When Ni migration by the interstitial mechanism in Si2N2O (Cmc21) (path: the lowest for long-range travel along one line, charge 0) is calculated with r2SCAN meta-GGA (remark: a rival form or path lies close; not checked against measurements), the migration barrier at a hydrostatic volumetric strain of -1.5% is 0.722 eV, the migration barrier at a hydrostatic volumetric strain of +1.5% is 0.623 eV, the migration barrier Em (ε_biaxial = +2%, (001) plane) is 0.647 eV, the hopping barrier at ε = -1% under uniaxial stress σ ∥ [100] is 0.669 eV and the hopping barrier at ε = +1% under uniaxial stress σ ∥ [100] is 0.665 eV.

We ran r2SCAN meta-GGA on vacancy-assisted diffusion of substitutional Sn on Ga sites in GaP (path: the lowest for long-range travel, charge -2) (remark: a rival form or path lies close; not checked against measurements) and found that its migration barrier at a hydrostatic volumetric strain of -1.5% is 2.292 eV, its migration barrier at a hydrostatic volumetric strain of +1.5% is 2.276 eV, its Em at -2% biaxial (001) in-plane strain, most favourable orientation is 2.108 eV, its Em at +2% biaxial (001) in-plane strain, most favourable orientation is 2.131 eV, its diffusion barrier for the most favourable orientation under uniaxial [110] loading, strain -1% is 2.227 eV and its diffusion barrier for the most favourable orientation under uniaxial [110] loading, strain +1% is 2.251 eV.

When vacancy-assisted diffusion of substitutional C on O sites in bromellite (BeO) (path: the lowest for long-range travel within one plane, charge -2) is calculated with r2SCAN meta-GGA (remark: a rival form or path lies close; not checked against measurements), the migration barrier at a hydrostatic volumetric strain of -1.5% is 5.419 eV, the migration barrier at a hydrostatic volumetric strain of +1.5% is 5.156 eV, the migration barrier Em (ε_biaxial = -2%, (001) plane) is 5.585 eV, the diffusion barrier for the most favourable orientation under uniaxial [100] loading, strain -1% is 5.299 eV and the diffusion barrier for the most favourable orientation under uniaxial [100] loading, strain +1% is 5.149 eV.

When vacancy-assisted diffusion of substitutional In on Pt sites in Pt (path: the lowest for long-range travel) is calculated with DFT (PBEsol) (remark: this method missed its lab check), the migration barrier at a hydrostatic volumetric strain of -1.5% is 1.446 eV, the migration barrier at a hydrostatic volumetric strain of +1.5% is 1.313 eV, the Em at -2% biaxial (111) in-plane strain, most favourable orientation is 1.358 eV, the Em at +2% biaxial (111) in-plane strain, most favourable orientation is 1.271 eV, the diffusion barrier for the most favourable orientation under uniaxial [100] loading, strain -1% is 1.328 eV and the diffusion barrier for the most favourable orientation under uniaxial [100] loading, strain +1% is 1.284 eV.